At the r²SCAN level, orthorhombic GaPt5Mn2(221) in Cmmm shows a workfunction of 5.04 eV.

At the r2SCAN+rVV10 level, orthorhombic Re2VO9(021) in Cmc21 shows a γ_surf of 0.29 J/m².

According to the RPA on a reaction (on r2SCAN's orbitals), rhombohedral NiSrH6 in R-3m has a reaction energy for H2 release in the random phase approximation of -0.29 eV per molecule.

According to r²SCAN, Hf2CS MAX phase has a K0 of 183 GPa.